## ErH3O3 (P63/m), (0001) surface, 3.5 Å film
DFT-HSE06 results
remark: not the ground state
maximum local spin moment: 2.961 Bohr magnetons

## AlCu5Pt6 (C2/m, no. 12), Co on the Cu site (site 3 of 3), 1 out of 15
DFT-r2SCAN results
cell length a: 3.943 Å
b lattice parameter: 11.82 Å
unit-cell parameter c: 6.983 Å
average distance from the impurity site to the 12 nearest atoms: 2.674 Å
volume change per atom: 0.112 %